According to HSE06 on r²SCAN+rVV10 geometries, 1L CuInP$_2$Se$_6$ (CuInP$_2$S$_6$ prototype) (with +4% strain applied biaxially, initialized polar and then relaxed, upward dipole) (remark: not checked against measurements) has a VBM at K relative to the vacuum level above of -6.199 eV and an E$_{CBM}$(Γ) − E$_{vac}$ (top side) of -4.578 eV.